[GGA-PBEsol] TiO₂ (anatase, 16 f.u. cell, 1 Ce in place of Ti), fully optimized at 0 GPa (remark: the same calculation in r2SCAN+rVV10 missed its lab check; the rutile cell can't hold a distortion that may lower it; these methods wrongly put other TiO2 phases below rutile): energy with the rutile phase taken as zero = -51.7 meV per formula unit